According to TASK, COSe in R3m (remark: doubtful) has a conduction-band effective mass of 2.70 mₑ. According to rVV10, C2Sb2O6S2 in C2/c (at a pressure of 6 GPa) (remark: doubtful) has a conduction-band effective mass of 1.17 mₑ. At the GGA-PBEsol level, Mg3Se2Te in P3m1 shows a conduction-band effective mass of 0.18 mₑ. At the r2SCAN+D3(BJ) level, C2H10N2O5 in P21212 shows a conduction-band effective mass of 1.79 mₑ. At the LDA level, C4Br4S3 in P-1 (remark: doubtful) shows a conduction-band effective mass of 1.94 mₑ. According to GAM, ordered MgP0.5As1.5 in Cmc2_1 has a conduction-band effective mass of 0.60 mₑ. According to r²SCAN, Hf2SnGeO8 in Cmmm has a conduction-band effective mass of 0.37 mₑ. At the TASK level, AgSbF4 in P4/mmm shows a conduction-band effective mass of 0.55 mₑ. At the GGA-PBEsol level, Mg2CuGaSe4 in I-4 shows a conduction-band effective mass of 0.12 mₑ. According to HSE, Ra2Sr2SiGe in P-4m2 has a conduction-band effective mass of 0.16 mₑ. At the GGA-PBEsol level, MgGeTl2In2O8 in Cm (remark: doubtful) shows a conduction-band effective mass of 1.36 mₑ. At the TASK level, InS in Pnnm shows a conduction-band effective mass of 0.56 mₑ. As measured, InS (Pnnm) has an electron mass of 0.4 m_e (orthorhombic). According to GGA-PBEsol, Rb3AsS4 in I-43m has a conduction-band effective mass of 0.80 mₑ. At the HSE level, NiLi2Mn2O6 in R3 (remark: doubtful) shows a conduction-band effective mass of 4.89 mₑ. At the r²SCAN level, Tl2PbBr4 in C2/m shows a conduction-band effective mass of 0.30 mₑ. According to HSE06+D3, TeAsBr in P3m1 (remark: doubtful: two programs disagree under rev-vdW-DF2) has a conduction-band effective mass of 0.22 mₑ.